1. OH on Se's site in free-standing monolayer SnSe (puckered): HSE06 most stable charge with Fermi level in mid gap 1 e, highest stable charge 1 e, lowest stable charge -1 e
2. OH-terminated a-InGaZnO4, reconstructed, with 6.9 Cl/nm² substituted for OH, recoil ejection of ZnCl from the surface, outward-normal kick to the whole ZnCl group incl. shared ligands, 3 Zn-O, 1 Zn-Cl and 2 Cl-Zn bonds to the surface, Zn 1.70 Å below the highest atom, 1.16 nm² cell, 0 K, one trajectory, 13.2 eV recoil: r2SCAN molecular dynamics (remark: a learned potential made the glass) magnetic moment within the ZnCl's atomic spheres (at 10.25 fs) 0.00 μB, magnetic moment within the ZnCl's atomic spheres (at 21.63 fs) 0.00 μB, magnetic moment within the ZnCl's atomic spheres (at 33.74 fs) 0.00 μB, magnetic moment within the ZnCl's atomic spheres (at 46.46 fs) 0.00 μB, magnetic moment within the ZnCl's atomic spheres (at 59.17 fs) 0.00 μB, magnetic moment within the ZnCl's atomic spheres (at 71.74 fs) 0.00 μB
3. gas-phase reaction between Ta(CH3)3Cl2 and CH3 yielding Ta(CH3)3Cl and CH3Cl by abstraction: transition-state theory with Eckart tunneling on PBE0-D3(BJ)//ωB97X-D3(BJ) (remark: not checked against measurements; strong spin-orbit coupling is left out) log10 of the rate constant in cm³ molecule⁻¹ s⁻¹ (100 °C, high-pressure limit) -22.1, log10 of the rate constant in cm³ molecule⁻¹ s⁻¹ (200 °C, high-pressure limit) -20.0, log10 of the rate constant in cm³ molecule⁻¹ s⁻¹ (300 °C, high-pressure limit) -18.6, log10 of the rate constant in cm³ molecule⁻¹ s⁻¹ (400 °C, high-pressure limit) -17.6
4. antipolar orthorhombic (Pbca) ZrO2 with Se on 6.25% of the anion sites, stress-free, Zr32O60Se4 cell: r2SCAN (remark: not checked against measurements) shortest edge of the pseudocubic cell 5.125 Å, middle edge of the pseudocubic cell 5.176 Å, longest edge of the pseudocubic cell 5.369 Å
5. ordered Hf0.5Zr0.5O2 (Pc, no. 7), complex of a W-on-Hf substitution and a C-on-O substitution, polar orthorhombic phase, Hf and Zr in alternate (001) planes, charge 0, on the O site with 2 Hf at 2.04 to 2.13 Å and 1 Zr at 2.17 Å, atom: W with 1 C at 1.78 Å and 6 O at 2.03 to 2.44 Å, part of the defect: r2SCAN Bader charge of W (ground state) 2.44 e
6. SiHF3(ads) → SiF3(ads) + H(ads) on CoSi2(110) with mixed Co/Si termination: harmonic transition-state theory on rev-vdW-DF2 (remark: this method missed its lab check on barriers; it probably has a faster way to split) log10 of the forward rate constant in s⁻¹ (200 °C) 6.7, log10 of the forward rate constant in s⁻¹ (300 °C) 7.6, log10 of the forward rate constant in s⁻¹ (400 °C) 8.2, log10 of the backward rate constant in s⁻¹ (300 °C, per site at unit coverages) 1.9, log10 of the reaction probability per collision from the gas (300 °C) -5.9
7. antiparallel bilayer of GaSe-type AlSe on HfSe2 sliding from AbC AccA to AbC BaaB stacking, atomic planes listed from the bottom, A/B/C for anions, layers strained to share one in-plane unit cell: LDA (remark: not checked against measurements) peak interlayer shear stress (out of AbC AccA stacking) 408 MPa
8. amorphous In-Ga-Zn oxide (In:Ga:Zn = 5:1:3), O atom (bonded to 2 In and 1 Ga; 2.85 Å from the defect) at interstitial H (charge -1; as H on metal; nearest metals In at 2.0 Å, In at 2.0 Å, Zn at 2.6 Å, Zn at 3.0 Å and Ga at 3.2 Å): r2SCAN (remark: such values missed their lab check; a learned potential made the glass; usually not the lowest form at this charge; the sign means little, as η is near 1) quadrupole coupling C_Q of ¹⁷O -2.99 MHz, field-gradient asymmetry η 0.99
9. acetic acid adsorbed on Ge(111), with one Cl on each top Ge atom, coverage 0.80 × 10¹⁴ cm⁻², molecular state: r2SCAN+rVV10 (remark: not checked against measurements) adsorption energy (negative if bound) -0.25 eV
10. Hf on Si's site near the interface of SiO2 on Si(001) (model 3), at a depth of 1.7 Å in amorphous SiO2 from interface 2, 4-fold coordinated by O: TASK (remark: one site in one model; shallow levels aren't counted) stable charge across the gap of Si 0.00 e
11. 4H-SiC (P63mc), Al on Si's site next to interstitial F, on the hexagonal site of Si, net spin 1 μB at charge -1 and 0 μB at charge -2: r2SCAN (remark: one charge is never the lowest (negative U); the pair isn't bound at some charges) mass-weighted displacement ΔQ between the charge states (-1/-2) 1.73 amu^½ Å, largest displacement of an atom between the charge states (-1/-2) 0.23 Å
12. polar orthorhombic (Pca21) Hf0.5Zr0.5O2 with Tb on 18.8% of the cation sites and compensating vacancies on 4.69% of the O sites, stress-free, one quasi-random Hf13Zr13Tb6O61 cell, single domain, axis 1 the long one and 3 along the polarization as counted from fluorite: PBEsol (remark: not checked against measurements; the polar phase is strongly distorted; a more distorted form of the stress-free polar phase is lower) piezoelectric constant e33 -0.31 C/m², piezoelectric constant e31 0.56 C/m², piezoelectric constant e32 -0.32 C/m², piezoelectric constant e15 0.11 C/m², piezoelectric constant e24 0.51 C/m²
13. gaseous SiMe3(OAc), name: (acetato)trimethylsilane: binary-encounter-Bethe (BEB) theory on Hartree-Fock orbitals with an ωB97M-V threshold (remark: not checked against measurements) electron-impact ionization rate coefficient (Maxwellian electrons, kT = 2 eV) 2.1e-16 m³/s, electron-impact ionization rate coefficient (Maxwellian electrons, kT = 3 eV) 2.2e-15 m³/s
14. Ir(111)-(2×2) with 0.25 ML of O in fcc sites, N atom (in C10H28N5Ta; bonded to H, 2 C and Ta) of reacted Ta(NMe2)5 (split into C10H28N5Ta (on Ir and O) and 2 × H (on Ir)), adsorbed at an areal density of 0.98/nm²: PBEsol ΔSCF on r2SCAN+rVV10 geometries (remark: not checked against measurements; other products may be lower) core-level N 1s binding-energy shift (relative to N bonded to 2 C and Ta in gaseous Ta(NMe2)5, a mean over 5 such atoms, after adding the adsorbate-free surface's work function) 2.14 eV
15. amorphous indium gallium zinc oxide with an atomic ratio of In:Ga:Zn = 5:1:6, O atom (bonded to 2 In and 1 Zn; 3.47 Å from the defect) at an O vacancy holding one H (charge -1; as H on metal; the missing O was bonded to 3 In and 1 Zn; nearest metals Zn at 1.7 Å, In at 1.9 Å, In at 2.7 Å, Zn at 3.1 Å and In at 3.2 Å): r2SCAN (remark: not checked against measurements; a learned potential made the glass; metals trap two of the electrons, and in HSE06 such forms are almost never as stable as charge +1; without the cell's charged background, about 0.2 eV higher per unit of positive charge; with the core hole its sign may differ) initial-state O 1s binding-energy shift (relative to its element's mean in the defect-free film) -0.13 eV, initial-state O 1s binding-energy shift (relative to the same atom without the defect) 0.17 eV
16. gas-phase dissociative ionization e⁻ + Ge(Me-amd)2 → Ge(Me-amd)⁺ + Me-amd + 2 e⁻, Me-amd: N,N'-dimethylacetamidinato: ωB97M-V//ωB97X-D3(BJ) (remark: not checked against measurements) thermochemical threshold energy at 0 K 8.68 eV
17. reaction NiCp(NO)(g) + HCHO(g) → Ni(s) + 5/2 C2H2(g) + CO(g) + H2(g) + NO(g): ωB97M-V with measured sublimation enthalpies (remark: this method missed its lab check) reaction enthalpy at 298 K 4.21 eV
18. the gas-phase protolysis Ta(OH)2F3 + H2O → Ta(OH)3F2 + HF: ωB97X-D3(BJ) Ta-O distance (new bond in the first product) 1.91 Å, Ta-O Mayer bond order (new bond in the first product) 1.15, Hirshfeld charge on the Ta in the first product 0.92 e, H-F distance (new bond in the second product) 0.93 Å, H-F Mayer bond order (new bond in the second product) 0.97
19. gaseous SeCl(OtBu), name: (tert-butoxo)chloroselenium: binary-encounter-Bethe (BEB) theory on Hartree-Fock orbitals with an ωB97M-V threshold (remark: not checked against measurements) total electron-impact ionization cross section at 70 eV 18.3 Å², total electron-impact ionization cross section at 100 eV 17.9 Å², total electron-impact ionization cross section at 200 eV 14.2 Å², total electron-impact ionization cross section at 500 eV 8.30 Å², total electron-impact ionization cross section at 1000 eV 5.02 Å²
20. Co(iPr-dad)2 adsorbed on Co/Si-terminated CoSi(100) precovered with 5.1 Cl per nm², 1.56 nm² cell, iPr-dad: 1,4-diisopropyl-1,4-diazabutadiene: rev-vdW-DF2 net Bader charge on the adsorbate 0.93 e, work function change on adsorption -1.93 eV, highest harmonic wavenumber of the adsorbate 3103 cm-1
21. near-interface O interstitial at HfO2 on GaN(0001), 5.4 Å into the GaN from interface 2, the N face, (000-1), of GaN against HfO2, bonded to 4 Ga at charge +2, bonded to 2 Ga + 1 N at charge 0: TASK (remark: one site in one model; includes a wider rearrangement of the stack; the defect moves or rebonds away from this site; the same calculation in HSE06 missed its lab check) transition level above valence band of GaN (+2/0) 1.04 eV
22. gaseous SbH2(OtBu)⁻, doublet, anion of: (tert-butoxo)dihydridoantimony: ωB97X-D3(BJ) zero-point energy 3.701 eV
23. MoCl4 + SiI3 → MoCl3 + SiClI3 reaction with all species adsorbed on Si-terminated Mo5Si3(110): harmonic transition-state theory on r2SCAN+rVV10//rev-vdW-DF2 (remark: the same calculation in rev-vdW-DF2 missed its lab check on barriers; a bond is so stretched that an adsorbate may be little more than its pieces; close to its periodic image, so may depend on the cell's size; the barrier may be far too high, as the path may not begin at the reactant's lowest pose; the path may not begin at the reactant's pose; only an estimate, as no saddle converged; further bonds break past the saddle) log10 of the forward rate constant in s⁻¹ (200 °C, per site at unit coverages) -10.7, log10 of the forward rate constant in s⁻¹ (300 °C, per site at unit coverages) -6.3, log10 of the forward rate constant in s⁻¹ (400 °C, per site at unit coverages) -3.3
24. Si3Ge (space group P-4m2) in which Mn replaces 6.25% of the Ge atoms (7.5×10²⁰ cm⁻³), ordered alloy, periodic dopants in charge state q = 0, undoped lattice parameters from r2SCAN, w/o SOC: TASK on r2SCAN geometries (remark: not checked against measurements; its carriers are neither clearly free nor bound) magnetic moment per dopant 3 μB, magnetic moment on Mn 3.74 μB, magnetic moment on Mn's neighbors -0.42 μB
25. the reaction Mo(NH2)Cp2* + H* → Mo(NH2)(Cp)* + CpH* on Mo/N-terminated β-Mo2N(001): r2SCAN+rVV10//rev-vdW-DF2 (remark: this method puts whole depositions too far uphill; an adsorbate's ring lies on the surface, and has nearly left its metal) reaction energy (each species adsorbed separately) -0.88 eV
26. aqueous conversion of [TaO(C3H2O4)(OH)3]²⁻ (distorted octahedral, singlet, ligand bound by 2 carboxyl O) to [Ta(C3H2O4)(OH)5]²⁻ (octahedral, singlet, ligand bound by 1 carboxyl O), balanced by liquid water; ligand, in any protonation state: malonate: LC-ωPBE-D3(BJ)/SMD//B3LYP-D4 with no outer waters (remark: not checked against measurements) standard Gibbs energy change at 25 °C 31.4 kJ/mol
27. amorphous In-Zn mixed oxide with a molar In-to-Zn ratio of 1:1, O atom (bonded to 2 In and 2 Zn; 2.92 Å from the defect) at an O vacancy (charge +2; the missing O was bonded to 2 In and 2 Zn; nearest metals In at 2.2 Å, Zn at 2.3 Å, Zn at 2.5 Å, In at 2.7 Å and Zn at 2.9 Å): r2SCAN (remark: not checked against measurements; a learned potential made the glass; includes a lasting rearrangement of the glass; without the cell's charged background, about 0.2 eV higher per unit of positive charge; with the core hole its sign may differ) initial-state O 1s binding-energy shift (relative to its element's mean in the defect-free film) 0.33 eV, initial-state O 1s binding-energy shift (relative to the same atom without the defect) 0.14 eV
28. gaseous CoF(iPr-amd), name: (N,N'-diisopropylacetamidinato)fluorocobalt: binary-encounter-Bethe (BEB) theory on G0W0 levels//ωB97X-D3(BJ) (remark: not checked against measurements) total electron-impact ionization cross section at 70 eV 30.1 Å², total electron-impact ionization cross section at 100 eV 30.1 Å², total electron-impact ionization cross section at 200 eV 25.1 Å², total electron-impact ionization cross section at 500 eV 15.4 Å², total electron-impact ionization cross section at 1000 eV 9.51 Å²
29. the reaction H2O* → OH* + H* on Mo(110) precovered with 1.7 PhEt per nm², 1.75 nm² cell, PhEt: ethylbenzene: harmonic transition-state theory on rev-vdW-DF2 (remark: this method missed its lab check on clean surfaces' barriers; the search may have missed a lower arrangement of the layer) log10 of the forward rate constant in s⁻¹ (200 °C) 9.2, log10 of the forward rate constant in s⁻¹ (300 °C) 9.8, log10 of the forward rate constant in s⁻¹ (400 °C) 10.2, log10 of the backward rate constant in s⁻¹ (300 °C, per site at unit coverages) -2.2
30. PH3 on GaN(10-10) (F on every top Ga, H on every top N, one each), coverage 1.01 × 10¹⁴ cm⁻², molecular state: r2SCAN+rVV10 net Bader charge on the adsorbate 0.06 e, vacuum level shift on adsorption -0.47 eV
31. Cl migration along the N-terminated Ir(111)/TiN(111) coincidence interface, 16:13 heterointerface supercell, azimuthal angle 13.9°, misfit strain of 0.8% and 0.8% accommodated in TiN: RPBE (remark: the same calculation in r2SCAN missed its lab check; an idealized interface) migration barrier of the pair of substitutional Cl and a vacancy on Ir sites (along [-101]) 2.72 eV, migration barrier of the pair of substitutional Cl and a vacancy on Ir sites (along [1-21]) 2.72 eV, migration barrier of the Cl interstitial or interstitialcy (along [-101]) 1.49 eV, migration barrier of the Cl interstitial or interstitialcy (along [1-21]) 1.49 eV
32. cell of 16 MgO formula units in the NaCl structure with 1 Zn substituting for Mg, at equilibrium lattice parameters: HSE06 on r2SCAN+rVV10 geometries (remark: not checked against measurements) energy relative to 0.937 rock-salt MgO + 0.063 wurtzite ZnO 14.8 meV per formula unit